{"compound": "Mg₃ZnTe₄", "space_group": "P4̄3m, #215", "system": "Li_Mg defect", "method": "the study of a defect (r2SCAN+rVV10, against HSE06's band edges, with one trapped carrier's self-interaction removed)", "dopant formation energy at mid-gap [eV]": 0.17}
{"compound": "MgHf2O5", "space_group": "Cmcm", "method": "HSE06", "volume per atom [Å³/atom]": 13.3}
{"compound": "V10Re3Fe3Sb2", "space_group": "I4/mmm", "system": "(001) surface", "method": "r2SCAN", "r2SCAN-calculated energy of nondissociative adsorption of H₂ [eV]": -0.26}
{"compound": "CsRbTe₂O₂F₁₀", "space_group": "P1, #1", "method": "r2SCAN", "self-trapping energy EST for electrons [eV]": 1.48, "electron polaron level below the CBM [eV]": 3.43}
{"compound": "K₄₀Cu₈PtO₁₆Se₇", "space_group": "I4/mmm, #139", "method": "HSEsol", "calculated band gap [eV]": 2.70}
{"compound": "Ca4SnSe2S3", "space_group": "P4/nmm", "method": "r2SCAN", "magnetic moment per atom [μ_B/atom]": 0.00}
{"compound": "PtCu8", "space_group": "I4/mmm", "system": "(301) surface", "method": "the study of a molecule's splitting in DFT (r2SCAN, on a path from the gas that only a learned potential relaxed)", "remark": "on (301)", "r²SCAN barrier height Eb for dissociative chemisorption of gaseous H₂ [eV]": 0}
{"compound": "Ir3Cu3Ga8", "space_group": "Pm-3m", "system": "(211) surface", "method": "r2SCAN", "surface energy per unit area [J m⁻²]": 0.74}
{"compound": "AuAl15Ti8O40", "space_group": "Pm", "method": "HSE06", "volume per atom [Å³/atom]": 10.4}
{"compound": "CuP15", "space_group": "P-1", "method": "r2SCAN", "bulk modulus K [GPa]": 20}
{"compound": "Al₅Mo₇N₁₄", "space_group": "Cm, #8", "method": "r2SCAN", "volume per atom [Å³/atom]": 9.7}
{"compound": "CuBe₄BTe₆", "space_group": "C222, #21", "method": "r2SCAN+rVV10", "volume per atom [Å³/atom]": 22.1}
{"compound": "AlRhO₃", "space_group": "R3c, #161", "system": "(112̄3) surface plane", "method": "r2SCAN", "remark": "may be polar", "surface energy per unit area [J m⁻²]": 2.04}
{"compound": "BaCu₂O₄", "space_group": "C2/m, #12", "method": "r2SCAN", "bulk modulus K [GPa]": 60}
{"compound": "RbClO₄", "space_group": "P6₃mc, #186", "method": "HSE06", "calculated band gap [eV]": 7.74}
{"compound": "CsSc₈Ge₄N₃", "space_group": "P4/mmm, #123", "method": "r2SCAN", "calculated density [g/cm^3]": 4.16, "energy above the lowest-energy combination of other phases [meV atom⁻¹]": 223, "cohesion energy [eV atom⁻¹]": 5.04, "total density of states (TDOS) at EF [per eV per atom]": 0.42}